Task: estimate the HSE06 ΔSCF result for an O atom (bonded to 2 Hf at 2.06 to 2.13 Å and 1 La at 2.24 Å; bonded to the added La; 2.8 Å into the amorphous HfO2 from the interface) at an O vacancy with 2 La in place of 2 Hf beside it (charge 0; 1.6 Å into the amorphous HfO2 from the interface) in a stack of amorphous HfO2 on amorphous In2O3 (remark: atoms' shifts narrowly missed their lab check; one small model of the interface; includes a wider rearrangement of the stack; includes this model's interface dipole).
Answer: O 1s binding energy shift relative to the average inside the defect-free amorphous In₂O₃ -0.58 eV

Q: What does HSE06 ΔSCF give for an O atom (bonded to 1 Al at 1.81 Å and 2 Ga at 1.91 Å; 1.9 Å from the defect's centre; 0.3 Å into the amorphous Al2O3 from the interface) at a Ga dangling bond (backed by two As and one O) (charge 0; spin moment 1 μB; 0.5 Å into the GaAs from the interface) in a stack of Al2O3 on Ga-terminated GaAs(001) (remark: atoms' shifts narrowly missed their lab check; one small model of the interface; the mean of any spin-split line)?
A: The O 1s binding energy shift relative to the average inside the defect-free amorphous Al₂O₃ is -1.23 eV.

Q: What does HSE06 ΔSCF on r2SCAN geometries give for an O atom (neighbours Ga at 1.89 Å (which has 4 O), Zn at 2.08 Å (4 O), In at 2.15 Å (5 O), In at 2.18 Å (6 O); 2.64 Å from the defect) at an O vacancy holding one H (charge +1; as H on metal; the missing O was bonded to 2 In and 2 Zn; nearest metals Zn at 1.7 Å, Zn at 1.8 Å, In at 2.5 Å, In at 2.7 Å and Zn at 3.6 Å) in amorphous oxide with a metal composition of In:Ga:Zn = 3:1:1 (remark: not checked against measurements; a learned potential made the glass; without the cell's charged background, about 0.2 eV higher per unit of positive charge)?
A: The O 1s binding energy relative to the average for oxygen in the defect-free film is 0.68 eV.

Q: What does LAK ΔSCF on r2SCAN geometries give for an O atom (neighbours Ga at 1.84 Å (which has 4 O), Zn at 1.99 Å (4 O), Zn at 2.04 Å (4 O); 1.84 Å from the defect) at an O vacancy with one H 4.0 Å away (charge +1; as H on metal; the missing O was bonded to 1 In and 2 Zn; the metals nearest to the vacant site are Zn at 1.8 Å, In at 2.2 Å, Zn at 2.3 Å, In at 2.8 Å and Ga at 3.1 Å) in amorphous InGaZnO₄ cooled from the melt at 270 K/ps (remark: not checked against measurements; a learned potential made the glass; includes a lasting rearrangement of the glass; without the cell's charged background, about 0.2 eV higher per unit of positive charge)?
A: The O 1s binding energy relative to the average for oxygen in the defect-free film is 0.04 eV.

Q: What does PBEsol ΔSCF on r2SCAN+rVV10 geometries give for an O atom (in C5MoO5; bonded to C, and to 3 Ta of the surface; one of 3 alike) of the adsorbed product of the step Mo(CO)6 → Mo(CO)5* + CO* on bare Ta(110) (coverage 0.81 per nm²) (remark: not checked against measurements; the product may have lower forms)?
A: The core-level shift (CLS) of O 1s, after addition of the surface's pre-adsorption work function, with respect to O bound to C in the free hexacarbonylmolybdenum(0) molecule is -2.61 eV.

Task: estimate the LAK ΔSCF on r2SCAN geometries result for an O atom (neighbours Ga at 1.87 Å (which has 4 O), Ga at 1.89 Å (4 O), Zn at 1.99 Å (4 O)) in amorphous Ga-Zn oxide (Ga:Zn = 2:1) (defect-free, quenched sample 8) (remark: not checked against measurements; a learned potential made the glass).
Answer: O 1s binding energy relative to the average for oxygen in the defect-free film 0.19 eV

Task: estimate the LAK ΔSCF on r2SCAN geometries result for an O atom (neighbours Ga at 1.86 Å (which has 5 O), Ga at 1.87 Å (4 O), Ga at 1.93 Å (5 O)) in amorphous oxide with a metal composition of In:Ga:Zn = 2:3:1 (defect-free, quenched sample 4) (remark: not checked against measurements; a learned potential made the glass).
Answer: O 1s binding energy relative to the average for oxygen in the defect-free film 0.91 eV

Task: estimate the PBEsol ΔSCF on r2SCAN geometries result for a Sc atom occupying a Zr lattice site complexed with a F atom occupying an O lattice site (Sc_Zr–F_O) in monoclinic zirconium oxide (P2₁/c) (charge 0, on the O site with 3 Zr at 2.05 to 2.16 Å, atom: O with 3 Zr at 2.13 to 2.25 Å and 1 Sc at 2.18 Å, 2.2 Å from the defect) (remark: such values missed their lab check).
Answer: O 1s BE shift referenced to the same crystallographic site in the pristine host -0.23 eV and ΔE_B(O 1s) relative to the perfect-crystal O site average -0.01 eV

Task: estimate the LAK ΔSCF on r2SCAN geometries result for an O atom (neighbours Ga at 1.87 Å (which has 4 O), Zn at 1.95 Å (4 O), In at 2.07 Å (4 O); 3.2 Å from the defect) at an O vacancy (charge +2; the missing O was bonded to 1 In and 2 Ga; nearest metals In at 1.9 Å, Ga at 2.2 Å, Ga at 2.7 Å, Ga at 3.4 Å and Ga at 3.5 Å) in amorphous oxide with a metal composition of In:Ga:Zn = 3:2:1 (remark: not checked against measurements; a learned potential made the glass; includes a lasting rearrangement of the glass; without the cell's charged background, about 0.2 eV higher per unit of positive charge).
Answer: O 1s binding energy relative to the average for oxygen in the defect-free film 0.55 eV

Task: estimate the LAK ΔSCF on r2SCAN geometries result for a random atom in amorphous oxide with a metal composition of In:Ga:Zn = 5:1:3 (defect-free) (remark: not checked against measurements; a learned potential made the glass).
Answer: highest O 1s core-level shift among 48 sites, relative to the mean O 1s binding energy of the defect-free film 0.80 eV, 1σ of the O 1s CLS (N = 48 sites) 0.36 eV, relative O 1s binding energy (O mean in the defect-free film set to zero), mean across the 6 sites with 2 In + 1 Ga coordination 0.16 eV, relative O 1s binding energy (O mean in the defect-free film set to zero), mean across the 5 sites with 2 In + 1 Zn coordination -0.50 eV and relative O 1s binding energy (O mean in the defect-free film set to zero), mean across the 10 sites with 2 In + 2 Zn coordination 0.02 eV

Q: What does HSE06 ΔSCF on r2SCAN geometries give for an O atom (of a hydroxyl; neighbours In at 2.17 Å (which has 5 O), In at 2.19 Å (6 O); H at 0.979 Å; 0.98 Å from the defect) at an O vacancy holding two H (charge +2; as one H on metal and a hydroxyl; the missing O was bonded to 2 Ga; nearest metals Ga at 1.8 Å, Ga at 2.0 Å, Ga at 2.7 Å, In at 3.3 Å and In at 3.5 Å) in amorphous In-Ga-O with In:Ga = 1:2 (remark: a learned potential made the glass; without the cell's charged background, about 0.2 eV higher per unit of positive charge)?
A: The O 1s binding energy relative to the average for oxygen in the defect-free film is 0.98 eV.

Q: What does r2SCAN ΔSCF on HSE06 geometries give for an added O atom (bonded to 3 Ga at 1.91 Å; 1.2 Å into the GaN from the interface at the N face (000-1) of GaN) at an N dangling bond (backed by three Ga) with O in place of the N (charge 0; 1.2 Å into the GaN from the interface at the N face (000-1) of GaN) in a stack of Al₂O₃/GaN(0001) (remark: atoms' shifts narrowly missed their lab check; one small model of the interface; the glass has partly ordered; includes this model's interface dipole)?
A: The O 1s binding energy shift relative to the average inside the defect-free amorphous Al₂O₃ is -0.33 eV.

Task: estimate the PBEsol ΔSCF on r2SCAN+rVV10 geometries result for an O atom (in C3H8O2V; bonded to V) of the adsorbed product of the step O-VO(OiPr)2* → O-VHO(OiPr)* + Me2C=O (earlier: VO(OiPr)3 binds at O-H and loses OiPr as iPrOH) on α-cristobalite SiO₂(101) with 4.9 Q³ silanols/nm² (coverage 0.61 per nm²) (remark: not checked against measurements; the product may have lower forms).
Answer: core-level O 1s binding-energy shift (relative to O bonded to V in gaseous VO(OiPr)3) 0.41 eV

Task: estimate the LAK ΔSCF on r2SCAN geometries result for an O atom (neighbours Zn at 1.90 Å (which has 4 O), Zn at 1.97 Å (4 O), Zn at 2.01 Å (4 O), In at 2.07 Å (5 O); 2.3 Å from the defect) at an O vacancy (charge +2; the missing O was bonded to 2 In and 2 Zn; nearest metals In at 2.2 Å, Zn at 2.3 Å, Zn at 2.5 Å, In at 2.7 Å and Zn at 2.9 Å) in amorphous In-Zn-O with In:Zn = 1:1 (remark: not checked against measurements; a learned potential made the glass; includes a lasting rearrangement of the glass; without the cell's charged background, about 0.2 eV higher per unit of positive charge).
Answer: O 1s binding energy relative to the average for oxygen in the defect-free film 0.41 eV

Q: What does HSE06 ΔSCF give for an O atom (bonded to 2 Si at 1.63 Å with an angle of 151°; 6.0 Å from the defect's centre; 5.0 Å into the amorphous SiO2 from the other interface) at interstitial H (charge +1; 4.7 Å into the amorphous SiO2 from the interface) in a stack of SiO₂/Si(001) at 1.5% biaxial tensile strain (remark: atoms' shifts narrowly missed their lab check; one small model of the interface)?
A: The O 1s binding energy shift with respect to the same atom without the defect is 0.46 eV.

Q: What does PBEsol ΔSCF on HSE06 geometries give for an O atom (bonded to 2 Al at 1.71 to 2.11 Å and 1 Ga at 1.85 Å; 1.5 Å from the defect's centre; 0.9 Å into the amorphous Al2O3 from the interface) at an O vacancy (charge +2; at the interface) in a stack of Al₂O₃ on In₀.₅Ga₀.₅As(001) with cation termination (remark: atoms' shifts narrowly missed their lab check; one small model of the interface; the alloy is an ordered stand-in)?
A: The O 1s binding energy shift relative to the average inside the defect-free amorphous Al₂O₃ is -0.52 eV, the O 1s binding energy shift due to initial-state effects, relative to the line averaged over the interior of the amorphous Al₂O₃ before the defect is introduced is 0.34 eV and the O 1s CLS, screening part (ref. mean line inside defect-free a-Al₂O₃) is -0.86 eV.